Computed values

compound  system  functional  remark  ΔEB(Mg 2p3/2) relative to the substrate line [eV]
pristine MgO(100)  surface Mg atom (bonded to 5 O, and to O of the adsorbate; 0.1 Å above the adsorbate-free surface's top heavy atom; one of 2 alike) beside intact adsorbed MoO2Cl2, surface coverage 0.71 nm⁻²  PBEsol ΔSCF on r2SCAN+rVV10 geometries  its lab check passed, but had no case like this; a bond of the surface opens  0.68